Computed values

* amorphous Ga-Zn-O with Ga:Zn = 1:5, Zn atom (bonded to 4 O at 1.88 to 2.27 Å), sample 5, generated by quenching, no defect introduced: r²SCAN with semicore states (remark: such values missed their lab check; a learned potential made the glass) ⁶⁷Zn NQCC (C_Q) 26.7 MHz
* amorphous Ga-Zn oxide (Ga:Zn = 1:2), Zn atom (with a share of the trapped electrons; neighbours O at 1.96, 2.03 and 2.06 Å; nearest metal Zn at 2.40 Å; 1.92 Å from the defect) at an O vacancy holding one H (charge -1; as H on metal; the missing O was bonded to 1 Ga and 3 Zn; nearest metals Zn at 1.8 Å, Zn at 1.9 Å, Zn at 1.9 Å, Ga at 2.3 Å and Zn at 3.2 Å): LAK on r²SCAN geometries (remark: such values missed their lab check; a learned potential made the glass; metals trap two of the electrons, and in HSE06 such forms are almost never as stable as charge +1) ⁶⁷Zn NQCC (C_Q) -19.0 MHz, electric field gradient asymmetry parameter 0.74